F₂O₃Sr₂Ti (P4/nmm, No. 129), vacant Sr site (VSr), site 2c at 0.25 0.25 0.4, in the growth that favours it most
functional: r2SCAN with HSE06 band edges
remark: further charges may be stable
formation energy with the Fermi level at midgap: -0.21 eV

AgAuO2 (P21/c), Cl on O's site, in equilibrium with the phases into which the crystal would decompose
functional: r2SCAN with HSE06 band edges
remark: further charges may be stable
formation energy with the Fermi level at midgap: 1.85 eV

bismuthinite (Bi₂S₃) (Pnma, No. 62), O at the S position (OS), site 4c at 0.21 0.25 0.31, in the growth that favours it most
functional: r2SCAN+rVV10 with HSE06 band edges
remark: further charges may be stable
formation energy with the Fermi level at midgap: 0.54 eV

La2Ti2SiO9 (C2/m), F on O's site, site 8j at 0.16 0.26 0.48, in the growth that favours it most
functional: r2SCAN with HSE06 band edges
remark: further charges may be stable
formation energy with the Fermi level at midgap: -1.74 eV

AsBa₂BrSe₃ (Pnma, No. 62), H interstitial (Hᵢ), in the growth that favours it most
functional: r2SCAN+rVV10 with HSE06 band edges
formation energy with the Fermi level at midgap: 1.75 eV

MoS₄W (Cmm2, No. 35), antisite Mo on the W sublattice (MoW), in the growth that favours it most
functional: r2SCAN+rVV10 with HSE06 band edges
formation energy with the Fermi level at midgap: -0.03 eV

SrAs (P-62m), O on As's site, site 4h at 1/3 2/3 0.21, in the growth that favours it most
functional: r2SCAN+rVV10 with HSE06 band edges
remark: further charges may be stable
formation energy with the Fermi level at midgap: 1.89 eV

orpiment (As₂S₃), Mg at the As position (MgAs), site 4e at 0.1 0.31 0.23, in the growth that favours it most
functional: r2SCAN+rVV10 with HSE06 band edges
formation energy with the Fermi level at midgap: 1.32 eV

aragonite CCaO₃ (Pnma, No. 62), Pr at the Ca position (PrCa), in the growth that favours it most
functional: r2SCAN with HSE06 band edges
remark: further charges may be stable
formation energy with the Fermi level at midgap: 0.06 eV

Al₄O₈Si (C2/m, No. 12), P at the Si position (PSi), in the growth that favours it most
functional: r2SCAN with HSE06 band edges
formation energy with the Fermi level at midgap: 1.61 eV

anatase O₂Ti, Zr at the Ti position (ZrTi), in the growth that favours it most
functional: r2SCAN with HSE06 band edges
remark: further charges may be stable
formation energy with the Fermi level at midgap: 0.46 eV

GaS₆Y₃ (Cmc2₁, No. 36), vanadium at the Ga position, in the growth that favours it most
functional: r2SCAN with HSE06 band edges
formation energy with the Fermi level at midgap: 0.83 eV

Cu2InAlTe4 (I-4), Te vacancy, in the growth that favours it most
functional: r2SCAN+rVV10 with HSE06 band edges
formation energy with the Fermi level at midgap: 2.08 eV

O₃SrZr (Pnma, No. 62), F at the O position (FO), site 4c at 0.48 0.25 0.57, in the growth that favours it most
functional: r2SCAN with HSE06 band edges
remark: further charges may be stable
formation energy with the Fermi level at midgap: -1.24 eV

24R-CSi, vacant C site (VC), site 3a at 0 0 0.24, in the growth that favours it most
functional: r2SCAN with HSE06 band edges
formation energy with the Fermi level at midgap: 3.42 eV

Mg₂N₂Sr (P3̄m1, No. 164), Al at the Mg position (AlMg), in the growth that favours it most
functional: r2SCAN with HSE06 band edges
formation energy with the Fermi level at midgap: 0.15 eV

Sb₂Se₃ (C2/m, No. 12), Sn at the Sb position (SnSb), site 4i at 0.11 0 0.45, in the growth that favours it most
functional: r2SCAN+rVV10 with HSE06 band edges
formation energy with the Fermi level at midgap: 0.13 eV

As₂PtSi₃ (P1, No. 1), Sn at the As position (SnAs), site 1a at 0.44 0.69 0.31, in the growth that favours it most
functional: r2SCAN with HSE06 band edges
formation energy with the Fermi level at midgap: 1.15 eV

cubic Dy₂O₃, Ca at the Dy position (CaDy), site 8a at 0 0 0, in the growth that favours it most
functional: r2SCAN with HSE06 band edges
remark: further charges may be stable
formation energy with the Fermi level at midgap: -0.21 eV

SSe₄Zn₅ (R3m, No. 160), antisite S on the Zn sublattice (SZn), site 3a at 0 0 0.6, in the growth that favours it most
functional: r2SCAN with HSE06 band edges
formation energy with the Fermi level at midgap: 2.40 eV

K2NiF4-type Ba₂O₄Zr, N at the O position (NO), site 4c at 0 0.5 0, in the growth that favours it most
functional: r2SCAN with HSE06 band edges
remark: further charges may be stable
formation energy with the Fermi level at midgap: 1.34 eV

GaPSiSr₂ (P2₁/m, No. 11), N at the Si position (NSi), in the growth that favours it most
functional: r2SCAN+rVV10 with HSE06 band edges
formation energy with the Fermi level at midgap: 3.23 eV

RbLiHfS3 (Cmcm), Nb on Hf's site, in the growth that favours it most
functional: r2SCAN with HSE06 band edges
formation energy with the Fermi level at midgap: 1.07 eV

Ag₂CdSSe₃Sn (Cm, No. 8), vacant S site (VS), in the growth that favours it most
functional: r2SCAN+rVV10 with HSE06 band edges
remark: further charges may be stable
formation energy with the Fermi level at midgap: 1.69 eV

GaS (P6̄m2, No. 187), N at the S position (NS), site 2i at 2/3 1/3 0.15, in the growth that favours it most
functional: r2SCAN+rVV10 with HSE06 band edges
formation energy with the Fermi level at midgap: 1.48 eV

BeHg₂Te₃ (Cmc2₁, No. 36), N at the Te position (NTe), site 4a at 0 0.37 0.84, in the growth that favours it most
functional: r2SCAN+rVV10 with HSE06 band edges
formation energy with the Fermi level at midgap: 3.14 eV

Cd₃SeTe₂ (Cc, No. 9), vacant Se site (VSe), in the growth that favours it most
functional: r2SCAN+rVV10 with HSE06 band edges
formation energy with the Fermi level at midgap: 1.59 eV

monoclinic Ga₂O₃, P at the Ga position (PGa), site 4i at 0.09 0 0.29, in the growth that favours it most
functional: r2SCAN with HSE06 band edges
remark: further charges may be stable
formation energy with the Fermi level at midgap: -1.57 eV

Ca₂O₄Pd (Pbam, No. 55), Li at the Ca position (LiCa), in equilibrium with the phases into which the crystal would decompose
functional: r2SCAN with HSE06 band edges
remark: further charges may be stable
formation energy with the Fermi level at midgap: 0.91 eV

Mo₄O₁₅Y₂ (P2₁/c, No. 14), O self-interstitial (Oᵢ), in the growth that favours it most
functional: r2SCAN with HSE06 band edges
formation energy with the Fermi level at midgap: 2.17 eV

Al₄O₇Sn (Pmn2₁, No. 31), F at the O position (FO), site 4b at 0.15 0.2 0.66, in the growth that favours it most
functional: r2SCAN with HSE06 band edges
formation energy with the Fermi level at midgap: 0.65 eV

AlBCaO₄ (Ccc2, No. 37), H interstitial (Hᵢ), in the growth that favours it most
functional: r2SCAN with HSE06 band edges
formation energy with the Fermi level at midgap: 1.32 eV